Ag₂CaSrCl₆ in R3
functional: DFT-HSE06
electron effective mass m*: 0.41 m_0

Rb2NaInI2Cl2 in P2/m
functional: DFT-HSE06
formation enthalpy: -1.49 eV per atom